{"compound": "rubidium tin indium chloride RbSnInCl6", "space_group": "P312", "method": "HSE06 hybrid DFT", "remark": "doubtful", "hole mass (harmonic mean over directions) [m_e]": 6.850}
{"compound": "ordered Sn0.25Si0.75", "space_group": "Cm", "system": "under biaxial strain of +3% in the (001) plane", "method": "DFT (PBEsol)", "energy relative to the unstrained cell [meV/atom]": 18.34, "mean in-plane stress, positive in tension [GPa]": 4.073}